rev-vdW-DF2 predicts that CN adsorbed on Si/Ti-terminated Ti5Si3(0001) (remark: this method missed its lab check; the program warned about an electronic state) has a ΔEf (vs. CH4(g), NH3(g), H2(g)) of 0.24 eV.
a collision-limit estimate on PBE0-D3(BJ) gives the gas-phase reaction Zn(dmamp)2 → Zn(dmamp) + dmamp (dmamp: 1-dimethylamino-2-methyl-2-propoxo) (remark: not checked against measurements) a log₁₀ of the upper-bound high-pressure-limit rate coefficient in s⁻¹ at 200 °C of -20.9, a log₁₀ of the upper-bound high-pressure-limit rate coefficient in s⁻¹ at 300 °C of -13.4 and a log₁₀ of the upper-bound high-pressure-limit rate coefficient in s⁻¹ at 400 °C of -8.1.